{"compound": "tetragonal Ba4SbBiO", "space_group": "I4mm", "method": "TASK", "reciprocal of the direction-averaged inverse hole effective mass [m₀]": 0.380}
{"compound": "monoclinic Ga4PAs3", "space_group": "Pm", "method": "optPBE-vdW", "cell volume per atom [Å^3/atom]": 23.2}
{"compound": "tetragonal ScAlN2", "space_group": "P4/mmm", "system": "under biaxial strain of +0.8% in the (001) plane", "method": "PBEsol", "E_strain [meV per atom]": 1.681, "average in-plane stress (σxx + σyy)/2 (tensile > 0) [GPa]": 3.524}
{"compound": "orthorhombic ZrGe2", "space_group": "Fddd", "system": "in the unit cell of TaGe2", "method": "r2SCAN", "D(E) averaged from about 0.2 eV below to about 0.2 eV above EF [states/eV per atom]": 0.281}
{"compound": "orthorhombic NbVW2", "space_group": "Cmmm", "method": "optB88-vdW", "D(E) averaged from about 0.2 eV below to about 0.2 eV above EF [states/eV per atom]": 0.735, "average Fermi velocity [10⁵ m/s]": 5.288}
{"compound": "orthorhombic CaYAu2Ga4", "space_group": "Amm2", "method": "PBEsol", "bulk resistivity at room temperature [μΩ·cm]": 22.8}
{"compound": "rhombohedral Ba2BN2Cl", "space_group": "R-3m", "method": "r2SCAN", "remark": "without LO-TO splitting", "highest Γ-point phonon frequency [cm-1]": 1742}
{"compound": "AlB2-type VB2", "space_group": "P6/mmm", "system": "+3% uniaxial strain along [0001]", "method": "MACE-MPA-0 (machine-learned potential)", "remark": "without LO-TO splitting", "highest Γ-point phonon frequency [cm-1]": 910}
{"compound": "Cs4K3RbTe4", "space_group": "P-43m", "method": "B3PW91", "remark": "doubtful: it includes the strain energy of another functional's geometry", "mixing energy relative to CsRbTe and CsKTe in the F-43m structure [meV per atom]": 0.402}
{"compound": "orthorhombic TaZrC2", "space_group": "Pmmn", "method": "r2SCAN", "D(E) averaged from about 0.2 eV below to about 0.2 eV above EF [states/eV per atom]": 0.262}
{"compound": "monoclinic ZrTaGe2Si2", "space_group": "C2/m", "method": "PET-OMAD-S (machine-learned potential)", "lowest zone-center optical phonon frequency (negative if imaginary) [cm-1]": 123.9}
{"compound": "tetragonal TiZrNb2Si2", "space_group": "I4mm", "method": "PBEsol", "elastic stiffness c33 [GPa]": 333.2, "elastic stiffness c44 [GPa]": 74.27, "Hill-averaged Poisson ratio": 0.355}